The (010) surface of Ba4Sr2Ca3 (C2/m) (9.3 Å film) was studied in HISS, where its density of electronic states g(E) within roughly 0.2 eV on either side of the Fermi level equals 1.387 states/eV per atom. ZrPt7Si2 (I4/mmm) was studied in optB88-vdW, where its density of electronic states g(E) within roughly 0.2 eV on either side of the Fermi level equals 0.222 states/eV per atom.